{"compound": "cubic ScPdSn", "space_group": "F4̄3m", "method": "HSE06", "computed bandgap [eV]": 0.00}
{"compound": "trigonal Pt₃Se₄Te₂", "space_group": "P3m1", "method": "r²SCAN+rVV10", "computed bandgap [eV]": 0.00}
{"compound": "orthorhombic CrIn₂SbO₈", "space_group": "Cmmm", "method": "PBEsol+DMFT", "computed bandgap [eV]": 0.30}
{"compound": "triclinic CdAlGaSe₃Te", "space_group": "P1", "method": "HSE06", "computed bandgap [eV]": 2.52}